When the (112̄0) facet of ordered Cd₀.₅Hg₀.₅Te [P3m1] (11.5 Å thick layer) is calculated with PBEsol, the surface energy is 0.20 J m-2. We ran PBE on the (110) facet of beryllium zinc oxide (BeZnO₂) [I4̄2d] (4.6 Å thick layer) and found that its surface energy is 1.04 J m-2.